First-principles data

Q: What does DFT (r2SCAN) give for Cl1 K3 O1 [R-3]?
A: The heat of formation is -1.57 eV/atom.

Task: estimate the r2SCAN+rVV10 result for F5 I1 Si1 [Cm].
Answer: heat of formation -2.59 eV/atom

Task: estimate the r2SCAN+rVV10 result for Ag1 Cs3 F6 [I4/mmm].
Answer: heat of formation -2.34 eV/atom

Task: estimate the DFT (r2SCAN) result for Cr1 F2 O2 Sc1 [I41md].
Answer: heat of formation -3.31 eV/atom

Task: estimate the DFT (r2SCAN) result for YPt4Al4 [P4/nmm].
Answer: heat of formation -1.13 eV/atom

Task: estimate the DFT (r2SCAN) result for As2 K2 W1 [Ibam].
Answer: heat of formation -0.42 eV/atom

Task: estimate the r2SCAN+U result for SrCaMn2O6 [Pmn21].
Answer: heat of formation -2.51 eV/atom

Q: What does DFT (r2SCAN) give for Cs2 Mg1 Mn4 Sb4 [Amm2]?
A: The heat of formation is -0.42 eV/atom.

Q: What does DFT-PBEsol give for Tm6In2B [Fm-3m]?
A: The heat of formation is -0.36 eV/atom.

Q: What does DFT (r2SCAN) give for LuNpO4 [P4/mmm]?
A: The heat of formation is -3.58 eV/atom.

Task: estimate the DFT-PBE result for BaAc2P2 [P4/nmm].
Answer: heat of formation -1.19 eV/atom

Task: estimate the r2SCAN+U result for ZnNi2Co2O5 [I4/mmm].
Answer: heat of formation -1.30 eV/atom